## tetragonal Nb₅Fe (#123), -0.8% biaxial strain in the (001) plane
HISS results
DOS within ~0.2 eV of EF: 0.731 states/eV per atom
spin polarization near EF: 14.61 %
max. atomic spin moment ms: 2.840 μ_B
strain-induced change in total energy: 1.598 meV atom⁻¹
average in-plane normal stress (+ tensile, − compressive): -1.939 GPa

## pyrite-type SnO₂ (#205), +1% uniaxial strain along [111]
WC results
computed energy band gap: 0.93 eV
lab value: unstrained SnO2 (rutile, P42/mnm): band gap 3.7 eV

## Ca2HgCuP2 (P-6m2)
GGA-PBEsol results
atomic volume: 20.2 Å³ per atom

## tetragonal Zr₂Ir (#139)
LDA results
DOS within ~0.2 eV of EF: 0.724 states/eV per atom
mean magnitude of the group velocity on the Fermi surface: 3.884 10⁵ m/s